r2SCAN+rVV10 gives iPrOH adsorbed on bare Rh(111) (undissociated, 1.01 molecules/nm²) a length of the shortest adsorbate-to-surface O-Rh bond of 2.22 Å, a largest-magnitude change in C-O bond length on adsorption (signed) of 0.029 Å, a largest-magnitude change in C-H bond length on adsorption (signed) of 0.010 Å and a largest-magnitude change in O-H bond length on adsorption (signed) of 0.010 Å.